Computed values

Calculations on an oxygen adatom on hafnium (0001) with DFT-PBEsol (remark: not checked against measurements) yield an adatom adsorption energy, E_ads = E(slab+atom) − E(slab) − E(atom) of -9.452 eV.

Calculations on Cl adsorbed on clean Ta(110), coverage 9.8 nm⁻² (0.92 nm² surface cell) with RPBE//r2SCAN+rVV10 (remark: r2SCAN+rVV10 missed its lab check on level shifts) yield a φ of 3.80 eV and a work function change upon surface modification of -0.83 eV.

Calculations on a Ga atom (bonded to 4 O at 1.82 to 1.86 Å; 2.9 Å from the defect's centre; 0.5 Å into the amorphous InGaZn4O7 from the interface) at interstitial O (charge 0; 0.3 Å into the amorphous Al2O3 from the interface) in a stack of amorphous InGaZn4O7 capped with amorphous Al2O3 with r2SCAN ΔSCF on HSE06 geometries (remark: atoms' shifts narrowly missed their lab check; one small model of the interface) yield a Ga 2p CLS vs. mean BE inside defect-free a-InGaZn4O7 of 0.39 eV.

With PBEsol (partly with r2SCAN force constants) + T-matrix and Boltzmann transport, we obtain for the iron interstitial (Fe_i) in wurtzite GaN in No. 186 (charge state +3, 5 unpaired electrons, free-carrier scattering neglected, defect concentration 1 × 10²⁰ cm⁻³) (remark: the same calculation in r2SCAN missed its lab check on dopants that give free carriers; the defect's scattering is probably a little low; leaves out scattering by the defect's spin or reorientation) an average inverse relaxation time for phonon-defect scattering at 1 THz of 0.10 ns⁻¹, an average inverse relaxation time for phonon-defect scattering at 1.5 THz of 0.64 ns⁻¹, an average inverse relaxation time for phonon-defect scattering at 2 THz of 2.9 ns⁻¹, an average inverse relaxation time for phonon-defect scattering at 3 THz of 100 ns⁻¹, an average inverse relaxation time for phonon-defect scattering at 4 THz of 130 ns⁻¹ and an average inverse relaxation time for phonon-defect scattering at 6 THz of 130 ns⁻¹.

Calculations on the gas-phase dissociative ionization e⁻ + MnCp(CO)(N2) → MnCp(N2) + CO⁺ + 2 e⁻ with r2SCAN-D4//ωB97X-D3(BJ) (remark: not checked against measurements; a ground state's spin is unsure) yield a 0 K thermochemical limit for the reaction of 15.42 eV.

Calculations on ZnS in No. 186 (wurtzite, (0001)[1-100] shear, all other stress components relaxed) with DFT-r2SCAN yield a true stress in shear at 1.4% strain of 0.41 GPa, a true stress in shear at 3.5% strain of 1.03 GPa, a true stress in shear at 7% strain of 2.03 GPa, a true stress in shear at 10.5% strain of 2.97 GPa, a true stress in shear at 14% strain of 3.82 GPa and a true stress in shear at 17.5% strain of 4.54 GPa.

Calculations on V_O with added F near the a-HfO2/a-SiO2 interface (depth in a-HfO2 = 2.0 Å, relative to interface 1) with DFT-HSE06 (remark: one site in one model; the defect moves or rebonds away from this site; a lower structure may be missing; not checked against measurements) yield a reaction energy of passivation with F2 as the atomic reservoir, EF at midgap of amorphous HfO2 (negative if exothermic) of -4.68 eV and a ΔE_pass for HF → passivated defect + 1/2 H2, EF at midgap of a-HfO2 (negative = exothermic) of -1.77 eV.

Calculations on polar orthorhombic (Pca21) Hf0.5Zr0.5O2 with Mg on 3.12% of the cation sites and W on 3.12% of the cation sites (stress-free, one quasi-random Hf15Zr15MgWO64 cell, uniform polarization reversal through the tetragonal structure) with DFT-PBEsol (remark: the same calculation in r2SCAN+rVV10 missed its lab check; the tetragonal structure is no minimum here, so the path may pass by others; real films switch at far lower fields) yield an intrinsic coercive field for forward switching, from the steepest slope of the energy path of 13.4 MV/cm and a backward-switching intrinsic Ec, from the steepest gradient of the energy–polarization path of 12.8 MV/cm.

With LAK ΔSCF on r2SCAN geometries, we obtain for an O atom (neighbours Ga at 1.80 Å (which has 4 O), Ga at 1.90 Å (4 O), In at 2.20 Å (5 O); 2.41 Å from the defect) at interstitial H (charge -1; as H on metal; nearest metals Ga at 1.7 Å, In at 1.9 Å, In at 2.4 Å, Ga at 2.9 Å and Ga at 3.4 Å) in amorphous indium-gallium oxide (1:2 In:Ga) (remark: not checked against measurements; a learned potential made the glass; usually not the lowest form at this charge; without the cell's charged background, about 0.2 eV higher per unit of positive charge) an O 1s chemical shift in binding energy, referenced to the average of all O sites in the defect-free film of -0.56 eV.

With LDA on rescaled PBEsol geometries, we obtain for the close-packed A-step edge (square microfacet) on the (111) face of Ni in No. 225 (not reconstructed, height of one monolayer) (remark: the same calculation in r2SCAN+rVV10 missed its lab check) an isolated-step energy per unit length (extrapolated from terrace widths of 5.7 to 12.0 Å) of 192.2 meV/Å.

With ωB97X-D3(BJ), we obtain for the gas-phase protolysis NbH3Cp2 + HI → NbH3CpI + CpH a newly formed Nb–I bond distance in product 1 of 2.63 Å, a Mayer's bond order for the new niobium-iodine bond in the first-listed product of 1.05, a Nb Hirshfeld charge (first product) of 0.45 e, an interatomic distance R(H-C) of the newly created bond in the second product of 1.11 Å and a Mayer bond order of the new H-C bond in the second product of 0.92.

With r2SCAN on r2SCAN+rVV10 geometries, we obtain for an N atom (in C6H19N3OTa; bonded to 2 C and Ta; accepting an H bond from O; one of 2 alike) of the adsorbed product of the step O-Ta(NMe2)4* + H2O → O-Ta(NMe2)3(OH)* + HNMe2 (earlier: Ta(NMe2)5 binds at O-H and loses NMe2 as HNMe2) on hydroxylated hexagonal La2O3(0001), with 10.0 OH per nm² (coverage 0.83 per nm²) (remark: one of several forms of this termination; the surface is metastable, as it has a lower form; the product may have lower forms) a ground-state QTAIM charge of N of -1.28 e and a range (max − min) of N 1s shifts over like atoms in the initial-state approximation of 0.12 eV.